Simulation summary

According to r2SCAN meta-GGA, CsAgF6 (space group R-3) has a net magnetization of 0.00 Bohr magnetons per atom.

At the HSE06+D3 level, CsCuSe (space group Cmcm) shows a net magnetization of 0.00 Bohr magnetons per atom.

According to r2SCAN+rVV10, LiCaAs (space group P-62m) has a net magnetization of 0.00 Bohr magnetons per atom.

At the r2SCAN meta-GGA level, ordered PdSe0.75S0.25 (space group P42/nmc) shows a net magnetization of 0.00 Bohr magnetons per atom.

At the r2SCAN+rVV10 level, NbO2F (space group Amm2) shows a net magnetization of 0.00 Bohr magnetons per atom.

According to r2SCAN+rVV10, Pb2HgCl6 (space group P-6) has a net magnetization of 0.00 Bohr magnetons per atom.

According to r2SCAN+rVV10, NbSe2Br2 (space group C2/m) has a net magnetization of 0.00 Bohr magnetons per atom.

At the r2SCAN+rVV10 level, BaSrSF2 (space group P4/nmm) shows a net magnetization of 0.00 Bohr magnetons per atom.

According to r2SCAN meta-GGA, HfNiBe4 (space group P-6m2) has a net magnetization of 0.00 Bohr magnetons per atom.

At the r2SCAN+rVV10 level, Rb2TiNbSe6 (space group Cm) shows a net magnetization of 0.00 Bohr magnetons per atom.

According to r2SCAN meta-GGA, NiCrOs2O8 (space group Cmmm) has a net magnetization of 0.22 Bohr magnetons per atom.

According to r2SCAN meta-GGA, ZrMnFe (space group P-3m1) (remark: the magnetic order is undecided) has a net magnetization of 1.03 Bohr magnetons per atom.

At the r2SCAN+rVV10 level, α-silver orthovanadate shows a net magnetization of 0.00 Bohr magnetons per atom.

At the PBE0 level, NaLu(CO3)2 (space group C2/c) shows a net magnetization of 0.00 Bohr magnetons per atom.

According to r2SCAN meta-GGA, CoPtBe2 (space group I4/mmm) has a net magnetization of 0.00 Bohr magnetons per atom.

At the r2SCAN+rVV10 level, NaHSO4·H2O (space group Cc) shows a net magnetization of 0.00 Bohr magnetons per atom.